Calculated properties

[DFT-r2SCAN] Y3Al4Si2 (P-62m, #189): N_4d(E_F) of Y in states/(eV·Y atom) = 0.70, N_3p(E_F) of Al in states/(eV·Al atom) = 0.16, N_3p(E_F) of Si in states/(eV·Si atom) = 0.099
[DFT-r2SCAN] Ta3Mo2Rh (Cmmm, #65): N_5d(E_F) of Ta in states/(eV·Ta atom) = 0.27, N_4d(E_F) of Mo in states/(eV·Mo atom) = 0.34, N_4d(E_F) of Rh in states/(eV·Rh atom) = 0.35